Simulation summary

When monoclinic ordered FrCs0.5K1.5Br3 in C2/m is calculated with DFT (PBEsol), the bulk modulus B is 13 GPa. We ran mTASK on tetragonal CuPO4 in I-4 (at the lattice parameters of CuAsO4) and found that its calculated energy gap is 0.50 eV. When cubic Au3TaSe4 in P-43m is calculated with DFT (r2SCAN), the directional harmonic mean hole mass ⟨1/mh*⟩⁻¹ is 0.434 m_e. We ran rev-vdW-DF2 on HfTe in I41md and found that its mean atomic volume is 23.8 Å³/atom. When C in R-3m (+1.2% uniaxial strain along [0001]) is calculated with vdW-DF-C09, the strain energy is 0.285 meV atom⁻¹ and the uniaxial tensile stress (negative in compression) is 0.788 GPa. When rhombohedral ordered IrBiTe0.25Se0.75 in R3 is calculated with DFT (PBEsol), the calculated energy gap is 0.37 eV. When rhombohedral Sb3S2 in R-3m is calculated with hybrid DFT (HSE06), the mean atomic volume is 25.8 Å³/atom. When ZrPtSn in P-62m is calculated with DFT (PBEsol), the formation energy is -0.86 eV atom⁻¹. When TiPd2Sb in P4/mmm is calculated with DFT-LDA, the formation energy is -0.53 eV atom⁻¹. We ran hybrid DFT (HSE06) on rhombohedral ordered PbS0.6Se0.4 in R-3m and found that its calculated minimum direct band gap is 0.803 eV. When trigonal AgSnGaF6 in P312 (at 15 GPa) is calculated with hybrid DFT (HSE06), the calculated energy gap is 3.27 eV. We ran DFT (PBEsol) on cubic In6Al2O in Fm-3m (remark: without LO-TO splitting) and found that its maximum zone-center phonon frequency (no LO-TO splitting) is 199 cm⁻¹. When orthorhombic ZrNb2C2 in Immm is calculated with DFT (PBEsol), the formation energy is -0.72 eV atom⁻¹. When trigonal NbMoSeTe3 in P3m1 ((0001) in-plane biaxial strain of -3%) is calculated with rMGGAC, the total magnetic moment per atom is 0.13 Bohr magnetons per atom. When cubic W2ZnSe4 in Fd-3m is calculated with hybrid DFT (HSE06), the mean atomic volume is 20.8 Å³/atom. We ran DFT-LDA on orthorhombic V2Ni in Fmmm (remark: without LO-TO splitting) and found that its maximum zone-center phonon frequency (no LO-TO splitting) is 296 cm⁻¹.